HSE06 gives a hydrogen–vacancy defect pair (H_i–Va_O) in sapphire (Al2O3) (charge 0, spin 1/2, about C1 symmetry, nucleus: Al with 1 H at 1.65 Å and 5 O at 1.85 to 2.00 Å, 3.43 Å from the atom with the most spin) (remark: this charge is never the stable one; the isotropic part lacks core polarization) an isotropic ²⁷Al hyperfine coupling a of 243 MHz and an axial ²⁷Al hyperfine coupling b (A∥ = a + 2b) of 11.3 MHz.
PBEsol on HSE06 geometries gives phosphorus replacing nitrogen (PN) in wurtzite AlN (charge +1, spin 1/2, about C3v symmetry, nucleus: Al with 4 N at 1.90 to 1.91 Å, 3.1 Å from the atom with the most spin) (remark: the isotropic part lacks core polarization) an isotropic ²⁷Al hyperfine coupling a of 9.67 MHz and an axial ²⁷Al hyperfine coupling b (A∥ = a + 2b) of 0.31 MHz.